formula & system & method & remark & log10 of the uptake rate on Ru(0001) over that on SiO2 (150 °C) & log10 of the uptake rate on Ru(0001) over that on SiO2 (250 °C) \\
\hline
clean ruthenium (0001) versus OH-terminated amorphous SiO$_2$ (4.1 OH/nm²) & initial uptake of bis(ethylcyclopentadienyl)ruthenium after the inhibitor (dimethylamino)trimethylsilane (100 Pa; a layer with a one-molecule gap in each cell wherever it stays), precursor partial pressure 10 Pa & transition-state theory on r²SCAN+rVV10 (no better than guessing on published processes) & this method missed its lab check on sticking probabilities; first steps on ideal surfaces, not a film's selectivity; one patch of a glass that a learned potential made; the slab has a lower form; this approach missed its lab check on selectivity; uptake on Ru(0001) may be too high; uptake on SiO2 may be too high & 28.5 & 24.5 \\